compound & symmetry & functional & result \\
\hline
BaCo(SeO3)2 & Pnma & r²SCAN+U & maximum integrated spin magnetization within an atomic sphere 2.62 Bohr magnetons; energy change from the most favourable altermagnetic order to the most favourable competing order -2.7 meV per magnetic atom \\
La-In-Sn compound La3InSn2 & Pnma & r2SCAN & maximum integrated spin magnetization within an atomic sphere 0.17 Bohr magnetons; avg. spin splitting (VBM − 1 eV to VBM) 0.021 eV; average spin splitting within 1 eV above the conduction band minimum 0.021 eV; largest transport spin polarization 36 %; energy change from the most favourable altermagnetic order to the most favourable competing order 2.4 meV per magnetic atom \\